First-principles data

formula  system  functional  remark  ETS − EIS, with the reactants adsorbed separately as the initial state [eV]
reaction RhCp(CO)2* + O* → RhCp(CO)* + CO2* on Rh(100)  -  rev-vdW-DF2  this method missed its lab check; an adsorbate's ring lies on the surface, and has nearly left its metal; only an estimate, as no saddle converged  1.23
the reaction Ru(C6H6)(chd)* + O* → Ru(cyclo[CH2CHCHCHCHCH])(C6H6)* + OH* on Ru(10-15) precovered with 5.9 O per nm²  1.69 nm² cell, chd: 1,3-cyclohexadiene  rev-vdW-DF2  this method missed its lab check on clean surfaces' barriers; the layer rearranges into a higher form than its reference, and a lower one may exist; an adsorbate's ring lies on the surface, and has nearly left its metal; the barrier may be far too high, as the path may not begin at the reactant's lowest pose; the search may have missed a lower arrangement of the layer  1.73